PBEsol gives Ga_In (q = 0) (site 2 of 2) in In2GaAs3 (indium gallium arsenide) in P21 (calculated in a cell of 24 atoms) a calculated highest occupied to lowest unoccupied eigenvalue gap of 0.000 eV.

rigid-ion Morse (force field) predicts that Mg4SiGeO8 in Pmc21 has a polycrystalline shear modulus in the Voigt-Reuss-Hill approximation of 54.76 GPa, an E_Hill of 142.1 GPa, a max. Γ phonon freq. (computed cell) of 904.0 cm⁻¹, an energy relative to the composition-weighted average of Mg2SiO4 and Mg2GeO4 in their Pnma forms of 4.219 meV/atom, a Poisson's ratio (Hill) of 0.297 and a vL (polycrystal) of 7.311 km/s.

PBEsol gives the (101) surface of Ta2Nb2Ru in I4/mmm (9.4 Å film) a calculated band gap of 0.0 eV.

r2SCAN gives the (100) surface of KHI2 in I4/mcm (11.8 Å thick film) a surface energy per unit area of 0.1 J/m2.

HSE06 predicts that Zn_Bi in Rb2LaBiSe4 (rubidium lanthanum bismuth selenide) in P2/m (site fraction 1/4) has an a-axis lattice constant of 7.596 Å, a b-axis length of 4.426 Å, a unit-cell edge length c of 8.338 Å, an average distance from the dopant site to its 6 nearest neighbors of 2.938 Å and a change in average atomic volume of 0.358 %.

HSE06 predicts that the (101) surface of Ta-Nb-Ga compound TaNb4Ga3 in I4/mcm (9.1 Å thick film) (remark: doubtful: it includes the strain energy of another functional's geometry) has a surface energy per unit area of 2.3 J/m2.

r2SCAN-L predicts that Na_Ca in CaPt4Si2 (calcium platinum silicide) in P42/mnm (site fraction 1/4) has a density of states N(E) averaged over approximately EF ± 0.4 eV of 0.417 states/eV per atom.

rMS-RPBEl gives the Zr-Ti-Cu-Ag compound Zr2Ti2CuAg in Pm a density of states N(E) averaged over approximately EF ± 0.4 eV of 0.774 states/eV per atom.

r2SCAN50 gives CsAuZnTe2 (cesium gold zinc telluride) in Cmme a calculated largest eigenvalue gap in the neighborhood of the Fermi level of 4.413 eV and a calculated highest occupied to lowest unoccupied eigenvalue gap of 4.413 eV.

PET-OMat-S (machine-learned potential) predicts that SrCoN2 in Cmce has an enthalpy of formation of -0.4 eV per atom.

PBEsol gives Bi substituting for Te in MnZn3Te4 in P-42m (1 in 16) a calculated largest eigenvalue gap in the neighborhood of the Fermi level of 0.226 eV and a calculated highest occupied to lowest unoccupied eigenvalue gap of 0.000 eV.

LDA predicts that the (100) surface of ZrTiSb2 (zirconium titanium antimonide) in P21 (11.0 Å thick film) has a work function of 4.3 eV.

HSE12s gives InCu2Se2S in Cc a density of states N(E) averaged over approximately EF ± 0.4 eV of 0.406 states/eV per atom.

r2SCAN-L gives IrSnS4 (iridium tin sulfide) in P2/m a density of states N(E) averaged over approximately EF ± 0.2 eV of 0.485 states/eV per atom.

HSE06 gives Se substituting for I in Ac3O4I in P4/mmm (1 in 4) a calculated largest eigenvalue gap in the neighborhood of the Fermi level of 3.422 eV, a calculated highest occupied to lowest unoccupied eigenvalue gap of 0.000 eV, a net spin magnetization integrated over the cell of 1 μB and a highest spin magnetic moment among all atomic sites of 0.767 μB.

r2SCAN predicts that Na substituting for Nb in fergusonite YNbO4 in C2/c (1 in 4) has a net spin magnetization integrated over the cell of 4 μB and a highest spin magnetic moment among all atomic sites of 0.818 μB.

HSE06 predicts that the Sr-Pt compound Sr3Pt in P6322 has a cell volume per atom of 43 Å3/atom.

HSE06 predicts that YK2SbTe4 in P2/m has a calculated largest eigenvalue gap in the neighborhood of the Fermi level of 1.706 eV and a calculated highest occupied to lowest unoccupied eigenvalue gap of 1.706 eV.

PBEsol gives Va_O (q = 0) (4-fold site) in SrPtO3 (strontium platinum oxide) in Cmcm (calculated in a cell of 30 atoms) a calculated highest occupied to lowest unoccupied eigenvalue gap of 0.000 eV.

HSE12 gives the (010) surface of Ba3WO6 (barium tungsten oxide) in C2/m (12.1 Å thick film) a conduction band minimum below the vacuum level of 1.6 eV.

SG4 predicts that Si substituting for Ge in Ca3PdAl3Ge2 in P31m (1 in 6) has a density of states N(E) averaged over approximately EF ± 0.4 eV of 0.377 states/eV per atom.

HSE06 predicts that N_i (q = 0) in Ca-Mg compound Ca4Mg in Cc (Ca-rich environment, 30 atoms per supercell) (remark: doubtful: it includes the strain energy of another functional's geometry) has a formation energy E_f of -1.8 eV.

TM predicts that Ti2W2CrMoCo10 in Imm2 has a density of states N(E) averaged over approximately EF ± 0.4 eV of 0.970 states/eV per atom, an electron spin polarization in an energy window around EF of 6.92 % and a highest spin magnetic moment among all atomic sites of 1.687 μB.

PBEsol predicts that H_i (q = 0) in RbBeCl3 (rubidium beryllium chloride) in Cmc21 (30-atom host supercell, chemical potentials taken from the elemental phases) has a formation energy E_f of 2.3 eV.